Calculated properties

second structural variant of the Σ19(331) boundary in copper with oxygen segregated to interstitial position 1
functional: LDA (VASP, on a learned potential's structure, mesh ang: 32)
segregation energy per defect: -1.01 eV
boundary energy: 0.67 J/m²